Simulation summary

## O2 interstitial in amorphous InGaZnO4 with a low mass density of 4.75 g cm⁻³, located by a void, where at net charge 0 it sits as triplet molecular O2, one end forming a 2.42 Å Zn–O bond and the other O free of metal bonds
DD-PBE0 results
remark: a learned potential made the glass; not checked against measurements, and a related check on crystals missed; one site in one model
transition level below conduction band (0/-2): 0.94 eV
transition level below conduction band (0/-1): 1.06 eV
transition level below conduction band (-1/-2): 0.82 eV

## H interstitial in an amorphous In-W mixed oxide (In:W = 5:1 by moles of metal), site average
HSE06 results
remark: a learned potential made the glass; not checked against measurements; the RPA puts such levels lower in energy; single trapped electrons weren't searched, and may be lower in hybrids
transition level below conduction band (+1/-1): -0.36 eV
transition level below conduction band (+1/-1, after any downhill hop at each charge): -0.34 eV
transition level below conduction band (+1/-1, counting only the hydride at -1): -0.76 eV